Task: estimate the rev-vdW-DF2 with spin-orbit coupling result for a 6-layer MoS2 multilayer with the stacking sequence AbA CaC AbA CaC AbA BcB (sites lettered from the bottom, anions in capitals) (remark: not checked against measurements).
Answer: share of the conduction band minimum on layer 5 from the bottom 13 % and share of the conduction band minimum on layer 6 from the bottom 3 %